compound  symmetry  functional  lowest ω_opt(Γ) (< 0 if imaginary) [cm⁻¹]
tetragonal MgTi₂Ga₂  P4/mbm  PET-MAD-S 1.6 (machine-learned potential)  133.7
SrRu2SiP  I4mm  PET-MAD-S 1.6 (machine-learned potential)  114.1
hexagonal PbCdSe₂  P6₃mc  PET-OMat-S (machine-learned potential)  11.06
trigonal Sn₃As₂S₆  P-3  MACE-MPA-0 (machine-learned potential)  37.54
monoclinic SrCa₅O₆  C2/m  rigid-ion Morse (force field)  154.2
monoclinic AuInTe₂  P2₁  PET-MAD-S 1.6+D3(BJ) (machine-learned potential)  34.65
V2Ir3Zn  P4/mmm  PET-OMat-S (machine-learned potential)  66.26
ScHfCo2  P4/mmm  PBEsol  109.4